Calculated properties

According to rev-vdW-DF2, MoOCl4* → MoOCl3* + Cl* on Mo(110) precovered with 10.7 NH/nm² (1.12 nm² cell) (remark: this method missed its lab check on clean surfaces' barriers; the layer rearranges into a higher form than its reference, and a lower one may exist) has an activation energy from the adsorbed reactant of 0.24 eV and an E_a,app (from the gas-phase reactant) of -3.15 eV.
At the rev-vdW-DF2 level, the reaction RuCp(CO)* → Ru(CO)* + (Cp)* on Ru(10-15) (remark: this method missed its lab check) shows an activation energy from the adsorbed reactant of 0.77 eV.
At the optB88-vdW//rev-vdW-DF2 level, the reaction Rh(acac)(cod)* → Rh(cod)* + acac* on Rh(111) precovered with 10.2 H per nm² (1.57 nm² cell, acac: acetylacetonate, cod: 1,5-cyclooctadiene) (remark: the same calculation in rev-vdW-DF2 missed its lab check on clean surfaces' barriers; DFT didn't follow the whole path) shows an activation energy from the adsorbed reactant of 0.39 eV.